According to DFT-HSE06, Ba2BrClH2O2 in P3m1, #156 has a computed smallest valence-to-conduction band separation at the same k-point of 5.88 eV and a computed energy gap including spin-orbit interaction of 5.80 eV.
At the DFT-r2SCAN level, Ce2LaPd4Si4 in Immm, #71 shows a ρλ along the worst axis of 44.4 ×10⁻¹⁶ Ω m².
According to r2SCAN+U+rVV10, Br9Cr2K3Na in P-3m1, #164 has an E_above_hull of 55 meV per atom and a theoretical density of 3.64 g/cm3.
According to r2SCAN+rVV10 shifted to the HSE06 gap, C10H14O4 in C2, #5 has a refractive index n along [010] at λ = 589 nm of 1.59, a refractive index n at 38° from [100] (λ = 589 nm) of 1.60 and a refractive index n for 589 nm light polarised at 41° to the c axis of 1.63.
At the DFT-r2SCAN level, the 119Sn Mössbauer spectrum of GdPtSn in P-62m shows an isomer shift at Sn nuclei (CaSnO3 or SnO2 standard) of 1.67 mm/s, a quadrupole splitting ΔEQ of Sn of -0.66 mm/s, a tin electric field gradient (Vzz) of 7.69 ×10²¹ V/m² and a tin electric field gradient (EFG) asymmetry parameter of 0.48.
At the DFT-r2SCAN level, La9Y2Sc in P4/mmm shows a total magnetic moment per atom of 0.00 μB per atom.
At the r2SCAN+rVV10 level, K2Na2CeS4 in C2/m shows an atomic volume of 28.8 Å^3/atom.
According to DFT-r2SCAN, TcIr in P-6m2 has a Bader partial charge averaged over Tc sites of 0.40 e and a Bader partial charge averaged over Ir sites of -0.40 e.